DFT results

HfCl<sub>4</sub> adsorbed on the hydroxylated (0001) surface of wurtzite ZnO with 5.6 bridging OH per nm² (adsorbed as the whole molecule, 0.92 per square nanometre) was studied in RPA@PBEsol//r2SCAN+rVV10 (remark: not checked against measurements; the slab has an unscreened polarization field; a bond of the surface opens), where its adsorption energy, negative when adsorption is favourable equals -3.55 eV.

InMe3 adsorbed on bare anatase TiO2(101) (adsorbed as the whole molecule, 0.86 per square nanometre) was studied in RPA+rSE@PBEsol//r2SCAN+rVV10 (remark: not checked against measurements), where its adsorption energy, negative when adsorption is favourable equals -1.40 eV.

HCOOH adsorbed on C-precovered Rh(111) with 4.0 C atoms per nm² (1.01 nm² of surface per periodic cell) was studied in RPBE//rev-vdW-DF2 (remark: the same calculation in rev-vdW-DF2 missed its lab check on clean surfaces), where its surface binding energy of the adsorbate, E<sub>b</sub> (negative if bound) equals -0.08 eV.

Within rev-vdW-DF2//r2SCAN+rVV10, SiMe3(OMe) adsorbed on dried amorphous SiO2, with strained, exposed Si and 1.4 free OH per nm² (adsorbed as the whole molecule, 0.69 per square nanometre) (remark: the same calculation in r2SCAN+rVV10 missed its lab check; one small patch, and a learned potential made the glass; the surface is metastable, as it has a lower form) is found to have an adsorption energy, negative when adsorption is favourable of -1.38 eV.

Si<sub>3</sub>H<sub>8</sub>* on Ni/Si-terminated NiSi(111) was studied in RPBE//rev-vdW-DF2 (remark: the same calculation in rev-vdW-DF2 missed its lab check; some starts fell apart, so it may be short-lived), where its surface binding energy of the adsorbate, E<sub>b</sub> (negative if bound) equals 0.28 eV and its formation energy with SiH<sub>4</sub>(g) and H<sub>2</sub>(g) as reference states equals 0.48 eV.

Within optB88-vdW//rev-vdW-DF2, AlF<sub>3</sub> adsorbed on the Ru (0001) facet (remark: the same calculation in rev-vdW-DF2 missed its lab check) is found to have a surface binding energy of the adsorbate, E<sub>b</sub> (negative if bound) of -1.59 eV and a formation energy referenced to solid Al and gas-phase HF and H<sub>2</sub> of -5.65 eV.

Within r2SCAN+rVV10//rev-vdW-DF2, HCN* on N/Ti-terminated TiN(100) (remark: the same calculation in rev-vdW-DF2 missed its lab check) is found to have a surface binding energy of the adsorbate, E<sub>b</sub> (negative if bound) of -0.90 eV and an energy of formation from CH<sub>4</sub>(g), NH<sub>3</sub>(g) and H<sub>2</sub>(g) of 2.68 eV.

Within RPBE//rev-vdW-DF2, MoF<sub>6</sub> adsorbed on the Mo (110) facet (remark: the same calculation in rev-vdW-DF2 missed its lab check; an adsorbed state has a lower form, perhaps behind a barrier) is found to have a surface binding energy of the adsorbate, E<sub>b</sub> (negative if bound) of -1.46 eV and a formation energy referenced to solid Mo and gas-phase HF and H<sub>2</sub> of -2.60 eV.

Within RPA+rSE@PBEsol//r2SCAN+rVV10, HfCl<sub>4</sub>/m-HfO<sub>2</sub>(001) (clean surface) (adsorbed as the whole molecule, 0.95 per square nanometre) (remark: not checked against measurements; partly dissociated, with a bond stretched by over 18%; the surface is metastable, as it has a lower form; a bond of the surface opens) is found to have an adsorption energy, negative when adsorption is favourable of -4.39 eV.

Within RPBE//rev-vdW-DF2, H<sub>2</sub> adsorbed on F-precovered Ir(111) with 13.6 F atoms per nm² (1.03 nm² of surface per periodic cell) (remark: the same calculation in rev-vdW-DF2 missed its lab check on clean surfaces) is found to have a surface binding energy of the adsorbate, E<sub>b</sub> (negative if bound) of -0.48 eV.

Within rev-vdW-DF2//r2SCAN+rVV10, C<sub>2</sub>H<sub>6</sub> adsorbed on F-terminated Si(100)-(2×1) with one F per dimer atom (adsorbed as the whole molecule, 0.85 per square nanometre) (remark: not checked against measurements) is found to have an adsorption energy, negative when adsorption is favourable of -0.14 eV.

H<sub>2</sub>S adsorbate on a clean InP(110) substrate (adsorbed as the whole molecule, 0.68 per square nanometre) was studied in r2SCAN+rVV10 (remark: this method missed its lab check), where its adsorption energy, negative when adsorption is favourable equals -0.89 eV.

SiCl<sub>4</sub> adsorbate on a clean In<sub>0.5</sub>Ga<sub>0.5</sub>As(110) substrate (adsorbed as the whole molecule, 0.69 per square nanometre) was studied in rev-vdW-DF2//r2SCAN+rVV10 (remark: the same calculation in r2SCAN+rVV10 missed its lab check; the alloy is an ordered stand-in; at best metastable, as a reacted form is lower in r2SCAN+rVV10), where its adsorption energy, negative when adsorption is favourable equals -0.40 eV.

Within ωB97M-V//r2SCAN+rVV10, benzotriazole adsorbed on hydroxylated α-Al2O3(0001), with 15.3 bridging OH per nm² (adsorbed as the whole molecule, 0.73 per square nanometre) (remark: not checked against measurements) is found to have an adsorption energy, negative when adsorption is favourable of -1.04 eV.

Within RPBE-D3//r2SCAN+rVV10, SiMe3(NMe2) adsorbed on a free monolayer of MoS2, with one top S in 16 missing (adsorbed as the whole molecule, 0.72 per square nanometre) (remark: not checked against measurements) is found to have an adsorption energy, negative when adsorption is favourable of -0.67 eV.

Within r2SCAN+rVV10, HfCl<sub>4</sub>/Cl-covered GaN(0001), 3 Cl per 4 top Ga (adsorbed as the whole molecule, 0.95 per square nanometre) (remark: not checked against measurements; the slab has an unscreened polarization field; a bond of the surface opens) is found to have an adsorption energy, negative when adsorption is favourable of -0.47 eV.